Simulation summary

- trigonal ScNi2P2 (space group P-3m1), niobium on the scandium site, substitution level 1/6: optPBE-vdW (remark: doubtful: it includes the strain energy of another functional's geometry) substitution energy E_sub 1.17 eV
- A15 V3Ge (space group Pm-3n), Rh substituting for V, 1 in 24: HSE06 substitution energy E_sub -1.38 eV
- skippenite (Bi2Se2Te), lithium on the bismuth site, substitution level 1/14: LDA (remark: doubtful: it includes the strain energy of another functional's geometry) substitution energy E_sub -0.07 eV
- cubic Cs2MoBr6 (space group Fm-3m), aluminum on the molybdenum site, substitution level 1/4: r2SCAN substitution energy E_sub -1.37 eV